Calculated properties

[DD-r2SCAN] 4H-silicon carbide, scandium–arsenic complex (Sc_Si–As_Si), Si(h) and Si(k) sites, total magnetization 1 μ_B (q = +1) and 0 μ_B (q = 0) (remark: such barriers missed their lab check, and real ones can be far lower): hole capture barrier Eb (classical, CCD, initial charge state q = 0) = 0.00 eV, Marcus-theory energy barrier to hole capture, initial charge 0 = 0.00 eV
[r²SCAN] wurtzite gallium nitride, hydrogen–sulfur complex (H_i–S_N), total spin moment of 0 μB in the +2 charge state and 1 μB in the +1 charge state (remark: one charge is never the lowest (negative U); the pair isn't bound at some charges; such barriers missed their lab check, and real ones can be far lower): hole capture barrier Eb (classical, CCD, initial charge state q = +1) = 0.83 eV